Simulation summary

Formula; Case; Functional; Remark; Harmonic vibrational wavenumber ν̃ [cm^-1]
low-cristobalite SiO₂(101) (single-silanol coverage: 4.9 nm⁻²); "gain peak (mostly the O-H stretch of hydrogen-bonded OH bonded to Si; the higher in wavenumber of 2 such) in the infrared difference spectrum (after less before, reacting groups only, field normal to the surface, 20 cm-1 line width) of the step Sn-O-H* + HfCl4 → Sn-O-HfCl3* + HCl (earlier: SnCl4 binds at O-H and loses Cl as HCl, then H2O replaces the grafted group's Cl with OH, releasing HCl (three times)), cell area 1.6 nm²"; r²SCAN+rVV10; "such values missed their lab check in r2SCAN+rVV10; the product may have lower forms"; 3672